DFT results

hexagonal Nb4GeC2Sb in P-6m2 by OFR2 => calculated band gap 0.00 eV
rhombohedral AuNO3 in R3c, on the lattice of AgNO3 by optB88-vdW (remark: doubtful: a control may not isolate what it is meant to, or may not be quite as described) => calculated band gap 0.75 eV
K2CaSn2S4 in C2/m by RS-DDH+SOC => calculated band gap 1.93 eV
trigonal ScGaAl2N4 in P3m1, at 1.5 GPa by HSE06 => calculated band gap 4.08 eV